Computed values

r2SCAN predicts that VAgLiKTe4 [I-4] has a density of 4.506 g/cm³, a mean distance to the nearest neighbour of 2.724 Å, a lattice constant a of 7.486 Å, a lattice constant c of 9.408 Å and a mean distance from the Ag site to its 4 nearest neighbours of 2.838 Å.

r2SCAN gives HfInF5 [Imm2] a density of 4.325 g/cm³, a mean distance to the nearest neighbour of 2.082 Å, a lattice constant a of 7.828 Å, a lattice constant b of 9.173 Å, a lattice constant c of 4.153 Å and a mean distance from the Hf site to its 6 nearest neighbours of 2.009 Å.

r2SCAN predicts that Ca5BaSi2O2 [Imm2] has a density of 3.118 g/cm³, a mean distance to the nearest neighbour of 2.553 Å, a lattice constant a of 6.777 Å, a lattice constant b of 9.865 Å, a lattice constant c of 6.785 Å and a mean distance from Ca to its 2 nearest neighbours of 2.406 Å.

r2SCAN predicts that TaZrLa2Ge2 [Immm] has a density of 7.839 g/cm³, a mean distance to the nearest neighbour of 2.910 Å, a lattice constant a of 3.953 Å, a lattice constant b of 4.345 Å, a lattice constant c of 17.14 Å and a mean distance from the Ta site to its 8 nearest neighbours of 2.854 Å.

r2SCAN gives YAg2KCl6 [R-3] a density of 3.083 g/cm³, a mean distance to the nearest neighbour of 2.716 Å, a lattice constant a of 6.824 Å, a lattice constant c of 22.30 Å and a mean distance from the Y site to its 6 nearest neighbours of 2.653 Å.

r2SCAN gives Ca3PdAs4 [Immm] a density of 4.514 g/cm³, a mean distance to the nearest neighbour of 2.675 Å, a lattice constant a of 4.463 Å, a lattice constant b of 5.749 Å, a lattice constant c of 15.09 Å and a mean distance from the Ca site to its first shell of neighbours of 3.056 Å.

r2SCAN predicts that C15 LaNi2 [Fd-3m] has a density of 8.715 g/cm³, a mean distance to the nearest neighbour of 2.733 Å, a lattice constant a of 7.310 Å and a mean distance from the Ni site to its 6 nearest neighbours of 2.585 Å. In experiments on LaNi2 (Fd-3m), a = 7.34 Å (C15).

r2SCAN gives ZrTiGe [I4/mmm] a density of 6.477 g/cm³, a mean distance to the nearest neighbour of 2.737 Å, a lattice constant a of 3.812 Å, a lattice constant c of 14.94 Å and a shortest distance from Ti to another atom of 2.696 Å.

r2SCAN gives Hg4S2SeTe [I-4] a density of 7.660 g/cm³, a mean distance to the nearest neighbour of 2.622 Å, a lattice constant a of 6.158 Å, a lattice constant c of 12.27 Å and a mean distance from the Hg site to its 4 nearest neighbours of 2.666 Å.

r2SCAN gives ordered Hf0.75Zr0.25N [Pmmm] a density of 12.10 g/cm³, a mean distance to the nearest neighbour of 2.254 Å, a lattice constant a of 3.207 Å, a lattice constant b of 4.542 Å, a lattice constant c of 6.430 Å and a mean distance from the Zr site to its 6 nearest neighbours of 2.294 Å.

r2SCAN gives InPb [P4/mmm] a density of 9.255 g/cm³, a mean distance to the nearest neighbour of 3.425 Å, a lattice constant a of 3.485 Å, a lattice constant c of 4.756 Å and a mean distance from the Pb site to its 12 nearest neighbours of 3.445 Å.

r2SCAN predicts that Mg3Ca5Si4 [P-43m] has a density of 1.988 g/cm³, a mean distance to the nearest neighbour of 2.951 Å, a lattice constant a of 6.855 Å, a mean distance from Mg to its 4 nearest neighbours of 2.951 Å and a mean distance from Ca to its 4 nearest neighbours of 2.979 Å.

HSE06 gives ZnBe2PbSe4 [Pm] a density of 5.492 g/cm³, a mean distance to the nearest neighbour of 2.342 Å, a lattice constant a of 6.603 Å, a lattice constant b of 3.836 Å, a lattice constant c of 7.271 Å and a β of the conventional cell of 95.33 °.

r2SCAN predicts that Ag3CuNb6 [Amm2] has a density of 9.120 g/cm³, a mean distance to the nearest neighbour of 2.785 Å, a lattice constant a of 4.748 Å, a lattice constant b of 4.748 Å, a lattice constant c of 15.26 Å and a mean distance from Cu to its 14 nearest neighbours of 2.993 Å.

r2SCAN predicts that Cu2OSe [I-42d] has a density of 6.153 g/cm³, a mean distance to the nearest neighbour of 2.049 Å, a lattice constant a of 4.868 Å, a lattice constant c of 10.12 Å and a mean distance from the Cu site to its 2 nearest neighbours of 1.938 Å.

r2SCAN predicts that Fe5S4 [I4/m] has a density of 4.984 g/cm³, a mean distance to the nearest neighbour of 2.409 Å, a lattice constant a of 8.794 Å, a lattice constant c of 3.511 Å and a mean distance from the Fe site to its first shell of neighbours of 2.503 Å.

PBEsol predicts that YCaKF6 [P-6] has a density of 3.994 g/cm³, a mean distance to the nearest neighbour of 2.330 Å, a lattice constant a of 6.255 Å, a lattice constant c of 3.461 Å and a mean distance from the K site to its 6 nearest neighbours of 2.651 Å.

r2SCAN predicts that Sn3Ca4As5 [Cm] has a density of 4.920 g/cm³, a mean distance to the nearest neighbour of 2.811 Å, a lattice constant a of 9.031 Å, a lattice constant b of 8.117 Å, a lattice constant c of 8.665 Å and a β of the conventional cell of 108.8 °.

r2SCAN predicts that Ga3AlIn3SbAs6 [Cm] has a density of 5.274 g/cm³, a mean distance to the nearest neighbour of 2.513 Å, a lattice constant a of 18.30 Å, a lattice constant b of 4.182 Å, a lattice constant c of 10.21 Å and a β of the conventional cell of 111.9 °.

r2SCAN predicts that CdZn2Mg2S2Te3 [Cm] has a density of 4.441 g/cm³, a mean distance to the nearest neighbour of 2.516 Å, a lattice constant a of 22.33 Å, a lattice constant b of 4.261 Å, a lattice constant c of 6.017 Å and a β of the conventional cell of 105.2 °.

r2SCAN gives V2PdN [R3m] a density of 8.027 g/cm³, a mean distance to the nearest neighbour of 2.159 Å, a lattice constant a of 2.862 Å, a lattice constant c of 19.45 Å and a mean distance from the V site to its 3 nearest neighbours of 1.977 Å.

r²SCAN+D3(BJ) predicts that W2Zr2S7Se [P3m1] has a density of 5.802 g/cm³, a mean distance to the nearest neighbour of 2.497 Å, a lattice constant a of 3.366 Å, a lattice constant c of 24.89 Å and a mean distance from the Zr site to its 6 nearest neighbours of 2.553 Å.

r2SCAN predicts that NbV3Ta2 [R-3m] has a density of 10.65 g/cm³, a mean distance to the nearest neighbour of 2.701 Å, a lattice constant a of 5.126 Å, a lattice constant c of 12.49 Å and a mean distance from the Nb site to its 6 nearest neighbours of 2.554 Å.

r2SCAN predicts that Al2CdBa2O6 [C2/m] has a density of 5.159 g/cm³, a mean distance to the nearest neighbour of 1.935 Å, a lattice constant a of 10.10 Å, a lattice constant b of 5.909 Å, a lattice constant c of 6.430 Å and a β of the conventional cell of 115.7 °.

r2SCAN predicts that ordered Sc0.5Ga0.5N [C2/m] has a density of 5.627 g/cm³, a mean distance to the nearest neighbour of 2.139 Å, a lattice constant a of 10.26 Å, a lattice constant b of 3.100 Å, a lattice constant c of 5.362 Å and a β of the conventional cell of 99.07 °.

rVV10 predicts that Mo2VS3Se3 [P3m1] has a density of 5.437 g/cm³, a mean distance to the nearest neighbour of 2.485 Å, a lattice constant a of 3.319 Å, a lattice constant c of 18.44 Å and a mean distance from the Mo site to its 6 nearest neighbours of 2.491 Å.

r2SCAN gives Hf2ZrNbN4 [P3m1] a density of 10.81 g/cm³, a mean distance to the nearest neighbour of 2.240 Å, a lattice constant a of 3.106 Å, a lattice constant c of 10.98 Å and a mean distance from the Zr site to its 6 nearest neighbours of 2.292 Å.

r2SCAN gives MgSrNI [P-3m1] a density of 4.774 g/cm³, a mean distance to the nearest neighbour of 2.627 Å, a lattice constant a of 3.750 Å, a lattice constant c of 14.44 Å and a mean distance from the Mg site to its 3 nearest neighbours of 2.363 Å.

r2SCAN gives AlW4C [I422] a density of 15.93 g/cm³, a mean distance to the nearest neighbour of 2.447 Å, a mean distance from Al to its 10 nearest neighbours of 2.462 Å and a mean distance from C to its 10 nearest neighbours of 2.462 Å.

r2SCAN predicts that LaRbS2 [R3m] has a density of 3.857 g/cm³, a mean distance to the nearest neighbour of 3.031 Å, a lattice constant a of 4.286 Å, a lattice constant c of 23.43 Å and a mean distance from the Rb site to its 6 nearest neighbours of 3.418 Å.

r2SCAN predicts that Pt3Rh [Cmmm] has a density of 19.16 g/cm³, a mean distance to the nearest neighbour of 2.762 Å, a lattice constant a of 5.526 Å, a lattice constant b of 7.813 Å, a lattice constant c of 2.762 Å and a mean distance from the Rh site to its 12 nearest neighbours of 2.763 Å.

r2SCAN gives CaSr4Se3S2 [Cm] a density of 4.008 g/cm³, a mean distance to the nearest neighbour of 2.975 Å, a lattice constant a of 13.65 Å, a lattice constant b of 6.144 Å, a lattice constant c of 9.652 Å and a β of the conventional cell of 134.9 °.